First-principles data

formula	method	remark	formation energy relative to H2O(g), CH4(g) and H2(g) [eV]
COOH/Ru(10-15) adsorption system	RPBE//rev-vdW-DF2	the same calculation in rev-vdW-DF2 missed its lab check	1.49